Task: estimate the LAK on r2SCAN geometries result for the metal with the most spin at an O vacancy (charge +1) in amorphous In-Ga-Zn-O (In:Ga:Zn = 5:1:3) (remark: not checked against measurements; a learned potential made the glass; the isotropic part lacks core polarization; such forms are almost never the stable ones; most sites may ionize in a larger cell).
Answer: isotropic ⁶⁷Zn hyperfine coupling (mean over 4 sites where that is Zn) 324 MHz, isotropic ⁶⁷Zn hyperfine coupling (lowest of 4 sites where that is Zn) 258 MHz, isotropic ⁶⁷Zn hyperfine coupling (highest of 4 sites where that is Zn) 401 MHz and scatter (1σ) of the isotropic ⁶⁷Zn hyperfine coupling (over 4 sites where that is Zn) 75 MHz

Q: What does HSE06 on r2SCAN geometries give for a Zn atom (neighbours O at 1.91, 1.96, 1.96 and 2.19 Å; nearest metal Ga at 2.69 Å; 2.92 Å from the defect) at an O vacancy (charge +1; the missing O was bonded to 1 In, 1 Ga and 2 Zn; nearest metals Zn at 2.1 Å, Ga at 2.2 Å, In at 2.4 Å, Zn at 2.9 Å and Zn at 2.9 Å) in low-density a-InGaZnO<sub>4</sub> (ρ = 4.75 g/cm³) (remark: not checked against measurements; a learned potential made the glass; the isotropic part lacks core polarization; this form is never the stable one in HSE06)?
A: The ⁶⁷Zn isotropic hyperfine parameter A<sub>iso</sub> is 17.5 MHz, the ⁶⁷Zn hyperfine principal value (smallest in magnitude) is 16.3 MHz, the ⁶⁷Zn HFC tensor principal value of intermediate magnitude is 16.9 MHz and the zinc-67 principal hyperfine parameter A of largest magnitude is 19.3 MHz.